Computed values

At the rev-vdW-DF2 level, GeSb4SnTe8 [C2/m] shows a lattice constant a of 27.51 Å, a b lattice parameter of 4.330 Å, a cell length c of 7.516 Å, a density of 6.331 g/cm3, a mean distance to the closest neighbouring atom of 3.032 Å and an interaxial angle β in the conventional cell of 95.35 degrees.